We ran r²SCAN on Rb6Te2O9 (space group C2/c) and found that its E_form is -1.56 eV/atom. We ran r²SCAN on tetragonal CaYPt2 (space group P4/mmm, #123) and found that its E_form is -1.15 eV/atom. We ran r²SCAN on BaGe6 (space group Im-3m) and found that its E_form is -0.12 eV/atom. When trigonal Yb2CH2 (space group P-3m1, #164) is calculated with r²SCAN, the E_form is -0.38 eV/atom. When GdTaNb3C5 (space group R3m) is calculated with r²SCAN, the E_form is -0.59 eV/atom. When rhombohedral B2CN2 (space group R3m, #160) is calculated with r²SCAN, the E_form is -0.95 eV/atom. We ran r²SCAN on rhombohedral Sr2MgWO6 (space group R-3, #148) and found that its E_form is -3.02 eV/atom. We ran r²SCAN on tetragonal LaMnSiN (space group P4/nmm, #129) and found that its E_form is -1.02 eV/atom. We ran r2SCAN+rVV10 on monoclinic AgC4N3 (space group C2/c, #15) and found that its E_form is 0.54 eV/atom. When Ti5Fe4Al7 (space group P4mm) is calculated with PBE, the E_form is -0.39 eV/atom. We ran r²SCAN on orthorhombic BaBeO2 (space group Cmce, #64) and found that its E_form is -2.92 eV/atom. When Ra2InO3Cl (space group P4/nmm) is calculated with r²SCAN, the E_form is -2.48 eV/atom. We ran r2SCAN+U on monoclinic Co3O2(BO3) (space group P2/m, #10) and found that its E_form is -1.64 eV/atom. We ran r²SCAN on hexagonal Mn4Bi3As (space group P-6m2, #187) and found that its E_form is -0.10 eV/atom. When LaAl3C3 (space group P63/mmc) is calculated with r2SCAN+D3, the E_form is -0.28 eV/atom. When trigonal BeCO3 (space group P3_121, #152) is calculated with PBE0, the E_form is -1.97 eV/atom. As measured, BeCO3 (phase not stated) has a formation enthalpy of -234.6 kcal/mol (298 K). When rhombohedral Zr5Be2C5 (space group R-3m, #166) is calculated with r²SCAN, the E_form is -0.81 eV/atom. When monoclinic Sc5MnSi4 (space group C2/m, #12) is calculated with PBE, the E_form is -0.69 eV/atom. When trigonal Li9Sn2Si (space group P-3m1, #164) is calculated with r²SCAN, the E_form is -0.37 eV/atom. When KAl2Ge2 (space group Pnma) is calculated with r²SCAN, the E_form is -0.15 eV/atom. When orthorhombic Li3MnO4 (space group Pmn2_1, #31) is calculated with r2SCAN+U, the E_form is -1.99 eV/atom. We ran r2SCAN+rVV10 on ilmenite-type MnSnO3 (space group R-3) and found that its E_form is -1.94 eV/atom. We ran r²SCAN on rhombohedral Gd2Ru6Zn11 (space group R-3m, #166) and found that its E_form is -0.21 eV/atom. When rhombohedral CsKI2 (space group R-3m, #166) is calculated with r2SCAN+rVV10, the E_form is -1.72 eV/atom. When orthorhombic KMnI4 (space group Fdd2, #43) is calculated with PBE, the E_form is -0.68 eV/atom. When tetragonal CsAgF4 (space group I4/mcm, #140) is calculated with r2SCAN+rVV10, the E_form is -1.93 eV/atom. We ran r²SCAN on Ba2Mg15Al2 (space group R-3m) and found that its E_form is -0.06 eV/atom. We ran r²SCAN on tetragonal AcMnPO (space group P4/nmm, #129) and found that its E_form is -2.21 eV/atom. We ran r²SCAN on hexagonal BaAlBO4 (space group P6_3, #173) and found that its E_form is -3.08 eV/atom. When monoclinic (CO2)(BrCl) (space group P2_1, #4) is calculated with r2SCAN+rVV10, the E_form is -0.83 eV/atom. When orthorhombic CsTl4F5 (space group Cmcm, #63) is calculated with r²SCAN, the E_form is -2.03 eV/atom. When orthorhombic CsHoZnSe3 (space group Cmcm, #63) is calculated with r2SCAN+rVV10, the E_form is -1.67 eV/atom.